Computed values

r2SCAN run on Sc3RuPt2 (space group P4/mmm), neutral Ru-on-Pt antisite, 24-atom cell, from the pure elements (remark: doubtful) finished: formation energy = 1.18 eV
HSE06 run on BiAg3Te4 (space group C2/m), neutral Ag antisite on the Te site (next to 5 Ag and 1 Bi), relative to the pure elements, supercell of 24 atoms (remark: doubtful: it includes the strain energy of another functional's geometry) finished: formation energy = 0.88 eV
HSE06 run on Mg3MnN3 (space group P3), neutral Mn-on-Mg antisite, 42-atom cell, from the pure elements (remark: doubtful: it includes the strain energy of another functional's geometry) finished: formation energy = 0.92 eV
HSE06 run on GaAlSb2 (space group P-4m2), neutral Sb-on-Ga antisite (site 2 of 2), 48-atom cell, from the pure elements (remark: doubtful: it includes the strain energy of another functional's geometry) finished: formation energy = 2.34 eV
HSE06 run on MoTa4Si3C8 (space group P3m1), neutral C monovacancy (site 4 of 8), relative to the pure elements, supercell of 48 atoms (remark: doubtful: it includes the strain energy of another functional's geometry) finished: formation energy = 0.92 eV
TM run on PdFe3Ti4 (space group P4/mmm), neutral Fe monovacancy (site 3 of 3), relative to the pure elements, supercell of 32 atoms (remark: doubtful: it includes the strain energy of another functional's geometry) finished: formation energy = 1.71 eV
MACE-MPA-0 (machine-learned potential) run on Co2NiTe4 (space group I41/amd), neutral Ni monovacancy, relative to the pure elements, supercell of 28 atoms finished: formation energy = 0.36 eV
r2SCAN run on Zn6STe5 (space group Pm), neutral Te monovacancy (site 2 of 5), relative to the pure elements, supercell of 24 atoms finished: formation energy = 3.36 eV
HSE06 run on AlGa6N7 (space group Cm), neutral N monovacancy (site 5 of 7), relative to the pure elements, supercell of 28 atoms (remark: doubtful: it includes the strain energy of another functional's geometry) finished: formation energy = 4.06 eV
SCAN+rVV10 run on NaHCN2 (space group Pbcm), neutral N monovacancy (3-fold site), relative to the pure elements, supercell of 40 atoms (remark: doubtful: it includes the strain energy of another functional's geometry) finished: formation energy = 3.07 eV
PBEsol run on BiCoLa2Ca (space group P4/mmm), neutral La monovacancy, relative to the pure elements, supercell of 30 atoms finished: formation energy = 1.71 eV
WC run on ordered Hf0.5Ti0.5Cr2 (space group F-43m), neutral Hf antisite on the Cr site, relative to the pure elements, supercell of 24 atoms (remark: doubtful: it includes the strain energy of another functional's geometry) finished: formation energy = 1.41 eV
HSE06 run on InAg2Au3 (space group P-6m2), neutral In antisite on the Ag site, relative to the pure elements, supercell of 24 atoms (remark: doubtful: it includes the strain energy of another functional's geometry) finished: formation energy = -0.16 eV
r2SCAN run on La3Al2I2 (space group P-1), neutral Al vacancy (9-fold site), 28-atom cell, from the pure elements finished: formation energy = 2.66 eV
BEEF-vdW run on Al7CuPt4 (space group R3m), neutral Pt monovacancy (site 3 of 4), relative to the pure elements, supercell of 48 atoms (remark: doubtful: it includes the strain energy of another functional's geometry) finished: formation energy = 2.98 eV
r2SCAN run on Ba2Zn3Ga4Sn (space group P-4m2), neutral Ga vacancy (site 2 of 3), 30-atom cell, from the pure elements finished: formation energy = 0.92 eV
r2SCAN run on RhPoBr, neutral Br monovacancy in a sheet, relative to the pure elements, supercell of 36 atoms finished: formation energy = 2.72 eV
AM05 run on Sn3ZnPt4Ca2 (space group P-4m2), neutral Pt monovacancy (site 2 of 3), relative to the pure elements, supercell of 30 atoms (remark: doubtful: it includes the strain energy of another functional's geometry) finished: formation energy = 0.67 eV
rVV10 run on Mo2ULi2O10 (space group P-1), neutral O monovacancy (site 4 of 5), relative to the pure elements, supercell of 30 atoms (remark: doubtful: it includes the strain energy of another functional's geometry) finished: formation energy = 4.83 eV
MACE-MPA-0 (machine-learned potential) run on Sc6Sb2As3Te (space group C2/m), neutral Sc antisite on the Sb site, relative to the pure elements, supercell of 36 atoms finished: formation energy = 3.31 eV
r2SCAN run on Ga4Al2PAs5 (space group P1), neutral As-on-Al antisite (site 1 of 2), 24-atom cell, from the pure elements finished: formation energy = 2.84 eV
r2SCAN run on RuRh2Ga3 (space group P4/mmm), neutral Ru-on-Rh antisite, 24-atom cell, from the pure elements finished: formation energy = 0.76 eV
PBEsol run on SnGa4Pd3Ba2 (space group C222), neutral Pd monovacancy (5-fold site), relative to the pure elements, supercell of 30 atoms finished: formation energy = 1.61 eV
MACE-MPA-0 (machine-learned potential) run on La2Pd3AuAs4 (space group P-4m2), neutral La vacancy, 30-atom cell, from the pure elements finished: formation energy = 4.10 eV